Calculated properties

a-Al₂O₃ with a surface OH coverage of 7.2 per nm², reaction O-[C3H9Si]* + AlMe3 → O-AlMe2* + [C3H9Si]Me (AlMe3 = trimethylaluminium) at a full inhibitor layer of (dimethylamino)trimethylsilane (bound by SiMe3(NMe2) + H* → SiC3H9* + C2H7N; 2.7 per nm²), less one molecule per cell,, simulation cell cross-section 1.11 nm² | r2SCAN+rVV10 (remark: not checked against measurements; from a constrained structure, not a true saddle; one patch of a glass that a learned potential made; the slab has a lower form) | ETS − E(separated reactants): 0.23 eV | activation energy Ea referenced to the adsorbed state: 2.03 eV
TiN(100) (clean surface), reaction RuCp2 → C10H9Ru* + H* (by C-H scission, with the H going to the surface's N; RuCp2 = bis(cyclopentadienyl)ruthenium) at a full inhibitor layer of butanal (bound by butanal → C4H7O* + ½ H2; 5.6 per nm²), less one molecule per cell,, simulation cell cross-section 1.78 nm² | rev-vdW-DF2//r2SCAN+rVV10 (remark: not checked against measurements; a spectator ligand has slipped on or left its metal; an unconfirmed saddle) | ETS − E(separated reactants): 2.91 eV | activation energy Ea referenced to the adsorbed state: 3.39 eV | TS energy on the inhibited surface relative to that on the uninhibited surface, each at its best site: 2.49 eV
a-SiO₂ with a surface OH coverage of 4.1 per nm², reaction O-H* + Hf(NO3)4 → O-Hf(NO3)3* + HNO3 at a full inhibitor layer of (dimethylamino)trimethylsilane (bound by SiMe3(NMe2) + H* → SiC3H9* + C2H7N; 2.8 per nm²), less one molecule per cell,, simulation cell cross-section 1.45 nm² | HSE06-D3(BJ)//r2SCAN+rVV10 (remark: not checked against measurements; one patch of a glass that a learned potential made; the slab has a lower form) | ETS − E(separated reactants): -0.46 eV | activation energy Ea referenced to the adsorbed state: 0.36 eV | TS energy on the inhibited surface relative to that on the uninhibited surface, each at its best site: -0.11 eV | ΔEr for forming the adsorbed products from the non-interacting reactants: -0.51 eV | energy of the separated products relative to the separated reactants: 0.17 eV
Ru(0001) (clean surface), reaction Ru(dmpd)2 → C14H21Ru* + H* (by C-H scission; Ru(dmpd)2 = bis(2,4-dimethylpentadienyl)ruthenium) at a full inhibitor layer of bis(dimethylamino)dimethylsilane (bound by SiMe2(NMe2)2 → SiC6H17N2* + ½ H2; 1.9 per nm²), less one molecule per cell,, simulation cell cross-section 1.57 nm² | rev-vdW-DF2//r2SCAN+rVV10 (remark: not checked against measurements; a higher saddle may lie on the way; a spectator ligand has slipped on or left its metal; an unconfirmed saddle; the inhibitors move aside, over an unknown barrier) | ETS − E(separated reactants): -0.50 eV | TS energy on the inhibited surface relative to that on the uninhibited surface, each at its best site: 2.45 eV